Calculations on InAuTi [P63/mmc, no. 194] with r²SCAN+rVV10 yield an atomic volume of 18.2 Å3/atom. With B3LYP, we obtain for CoKO2 [P4/nmm, no. 129] ((001) biaxial strain, ε = -2%) (remark: not the ground state) a magnetization M of 1.00 μB per atom. Calculations on MoNb [Imma, no. 74] with optB88-vdW (remark: doubtful: it includes the strain energy of another functional's geometry) yield a formation energy of -0.12 eV per atom. Calculations on Al6N5P [P31m, no. 157] with DFT-PBEsol yield a compression modulus of 172 GPa. Calculations on Ga2PtRh3 [P2/m, no. 10] with r²SCAN+SOC yield a formation energy of -0.50 eV per atom. Calculations on NiPtSi [P4/nmm, no. 129] with PBEsol+DMFT yield a largest paramagnetic-state d-shell local moment at long times of 0.000 μ_B, a largest instantaneous d-electron local moment of 0.949 μ_B and a QP mass enhancement of 1.083. Calculations on H2AlCl5 [P1, no. 1] with r²SCAN+D3(BJ) yield a formation energy of -1.19 eV per atom. With vdW-DF3-opt1, we obtain for MoHf2Zr [P4/mmm, no. 123] (with the lattice vectors of ZrTi2Mo) a calculated electronic band gap of 0.00 eV. Calculations on Rh4Ti2SiGe [Cmmm, no. 65] ((001) biaxial strain, ε = +1.5%) with PET-OMat-S (machine-learned potential) yield a strain energy Es of 7.989 meV/atom and an average in-plane stress (tensile positive) of 5.885 GPa. With vdW-DF-cx, we obtain for AgRhS2 [P-3m1] a formation energy of -0.44 eV per atom. With DFT-HSE06, we obtain for Nb3VNi4 [I4mm] a D(E) averaged from about 0.4 eV below to about 0.4 eV above EF of 0.529 states/eV per atom, an ω_max(Γ) of the simulation cell of 277.3 cm⁻¹ and an enthalpy of mixing ΔH_mix from the P4/nmm end members NbNi and VNi of 26.87 meV/atom. With DFT-r2SCAN, we obtain for AlB2P3 [P3m1] an atomic volume of 14.4 Å3/atom.